Within PBEsol, Au at the Σ3 (111)[1-10] symmetric tilt grain boundary in bcc Mo (one solute atom per 0.69 nm²) (remark: only its sign in r2SCAN was checked against measurements) is found to have a Rice-Wang change in the work of separation per solute atom (negative if embrittling) (solute at its most stable site on either fracture surface) of -0.60 eV.